First-principles data

When the reaction MoF6* → MoF5* + F* on Si-terminated hexagonal MoSi2(10-11) is calculated with optB88-vdW//rev-vdW-DF2 (remark: this method puts whole depositions too far uphill; the surface itself rearranges), the reaction energy (each species adsorbed separately) is -0.80 eV.